| Formula | Symmetry | Functional | Energy of formation [eV per atom] |
|---|---|---|---|
| CsCaPuBr6 | P-31c, no. 163 | r2SCAN+U | -2.13 |
| UIr2 | Fd-3m, no. 227 | DFT-r2SCAN | -0.68 |